According to rev-vdW-DF2, the reaction Rh(C2H4)(PF3)2* → Rh(PF3)2* + C2H4* on Rh(111) has a rhodium-carbon distance in the activated complex (bond being broken) of 2.42 Å, an absolute value of the transition-state imaginary frequency, frozen slab of 183 cm-1, a net charge on the adsorbate at the saddle point (Bader partitioning) of -0.11 e and an E_ZPE(TS) − E_ZPE(IS) of -0.04 eV.